Computed values

LAK run on Al on Hf's site in a stack of amorphous HfO2 between TiN(001) electrodes, 3.2 Å from the electrode's outer plane at interface 1, in the amorphous HfO2, at a site bonded to 1 N + 5 O, 8.6×10¹³ per cm² (remark: one site in one model; the defect moves or rebonds away from this site; includes a wider rearrangement of the stack; only its sign was checked against measurements) finished: shift of the electron barrier (positive if the effective work function rises) = 0.23 eV